When Ta on Nb's site in amorphous NbN (mean over sites) is calculated with r2SCAN meta-GGA (remark: not checked against measurements; a learned potential made the glass; sites were chosen for an easy hop of the host's atom), the energy gained on bringing a Nb vacancy from far away to a neighbouring site is 0.07 eV, the migration barrier into a neighboring Nb vacancy is 1.46 eV and the ΔQ relative to Nb self-diffusion (ΔEm − Eb, vacancy mechanism, Eb > 0 for attraction) is -0.02 eV.